compound; functional; calculated band-gap energy [eV]
cubic perovskite KCdF₃; evGW0@r2SCAN; 6.77